When N2H4 on a (2×2)-O overlayer at hcp hollows on Ru(0001), θ_O = 1/4 ML (coverage 0.99 per nm², intact) is calculated with RPBE, the shortest N-Ru bond length between adsorbate and surface is 2.26 Å.